First-principles data

crystal  method  volume [Å³ per atom]
CuAl2-type FeGe2  PBE0  15